First-principles data

[r2SCAN+rVV10] hydroxylated wurtzite ZnO(0001) (5.6 bridging OH/nm²), band of the Zn-O stretch of OH bonded to Zn (one mode per cell) at the reacting site after the step O-H* + HfCl4 → O-HfCl3* + HCl, 1.1 nm² cell (remark: not checked against measurements; the slab has an unscreened polarization field; the product may have lower forms): infrared intensity (per cell, field normal to the surface) = 6.7 km/mol
[r2SCAN+rVV10] α-cristobalite SiO2(101) with 4.9 single silanols per nm², band of the Hf-Cl stretch of Cl bonded to Hf (the higher in wavenumber of 2 such; one mode per cell) at the reacting site after the step Ge-O-H* + HfCl4 → Ge-O-HfCl3* + HCl (earlier: GeCl4 binds at O-H and loses Cl as HCl, then H2O replaces the grafted group's Cl with OH, releasing HCl (three times)), 1.6 nm² cell (remark: not checked against measurements; the product may have lower forms; less sure, as it couples to atoms that were held): infrared intensity (per cell, field normal to the surface) = 37 km/mol
[PBEsol] bare β-Si3N4(0001), band of the umbrella of CH3 bonded to N (mixed with the antisymmetric deformation of CH3 bonded to N; one mode per cell) at the reacting site after the step SiMe3(NMe2) → SiMe3* + NMe2*, 1.5 nm² cell (remark: not checked against measurements; the product may have lower forms; rough, from few k-points): infrared intensity (per cell, summed over both in-plane directions) = 1.1 km/mol
[PBEsol] clean Si(001)-(2×1) surface, band of the antisymmetric Ge-H stretch of GeH3 bonded to Si (one mode per cell) at the reacting site after the step GeH4(g) → GeH3* + H* (at the two atoms of one dimer (bare Si and bare Sn)), 2.4 nm² cell (remark: not checked against measurements; the product may have lower forms): infrared intensity (per cell, field normal to the surface) = 0.0 km/mol
[r2SCAN+rVV10] bare Ru(0001), band of the in-plane vibration of H bonded to three Ru (mixed with the bend of CH bonded to two C and Ru; the lower in wavenumber of 2 such; 2 modes per cell) at the reacting site before the step C5H5* + H* → CpH (earlier: CpH dissociates at a bond to H), 1.0 nm² cell (remark: not checked against measurements): infrared intensity (per cell, field normal to the surface) = 0.0 km/mol
[r2SCAN+rVV10] a-InGaZnO₄ with 6.9 surface OH sites per nm², band of the antisymmetric C-H stretch of CH3 bonded to Ga (2 modes per cell) at the reacting site after the step O-GaMe2* + H2O → O-GaMe(OH)* + CH4 (earlier: GaMe3 binds at O-H and loses Me as CH4), 1.2 nm² cell (remark: not checked against measurements; one small patch, and a learned potential made the glass; the product may have lower forms): infrared intensity (per cell, field normal to the surface) = 0.3 km/mol
[PBEsol] Ge(100)-(2×1), with one H on each dimer atom, band of the rock of CH3 bonded to N (mixed with the rock of CH3 bonded to C; the lower in wavenumber of 2 such; 4 modes per cell) at the reacting site after the step Ge-H* + Hf(NEtMe)4 → Ge-Hf(NEtMe)3* + HNEtMe, 1.3 nm² cell (remark: not checked against measurements; the product may have lower forms): infrared intensity (per cell, field normal to the surface) = 1.0 km/mol
[r2SCAN+rVV10] hydroxylated α-Al₂O₃(0001) slab bearing 15.3 bridging OH per square nanometer of surface, band of the symmetric Al-O stretch of OH bonded to two Al (one mode per cell) at the reacting site after the step O-H* + (O)2HfCl2* → (O)3HfCl* + HCl (earlier: HfCl4 binds at O-H and loses Cl as HCl, then the grafted group loses Cl as HCl to another O-H), 1.4 nm² cell (remark: not checked against measurements; the product may have lower forms; less sure, as it couples to atoms that were held): infrared intensity (per cell, field normal to the surface) = 13 km/mol
[rev-vdW-DF2] bare (111)-oriented Ir, band of the rock of CH3 bonded to N (mixed with the antisymmetric deformation of CH3 bonded to N; the highest in wavenumber of 4 such; 3 modes per cell) at the reacting site after the step Hf(NMe2)4 → Hf(NMe2)3* + NMe2*, 1.0 nm² cell (remark: not checked against measurements; the product may have lower forms): infrared intensity (per cell, field normal to the surface) = 9.5 km/mol
[r2SCAN+rVV10] bare (111)-oriented Rh, band of the skeletal bend at B bonded to two F and two Rh (mixed with the antisymmetric Rh-B stretch of B bonded to two F and two Rh; the lower in wavenumber of 2 such; one mode per cell) at the reacting site before the step F* + BF2* → BF3 (earlier: BF3 dissociates at its bond to F), 1.0 nm² cell (remark: not checked against measurements): infrared intensity (per cell, field normal to the surface) = 0.6 km/mol